Calculated properties

## reaction Co(CO)4* → Co(CO)3* + CO* on Co/Si-terminated CoSi(100) precovered with 12.8 H per nm², surface cell area 1.17 nm²
rev-vdW-DF2 results
remark: further bonds break past the saddle
Co-C bond length in the transition state (breaking bond): 2.39 Å
TS imaginary mode frequency with a frozen slab (absolute value): 136 cm^-1
q_Bader(ads) at the TS: -0.51 e
ZPE correction to E_a,fwd: -0.06 eV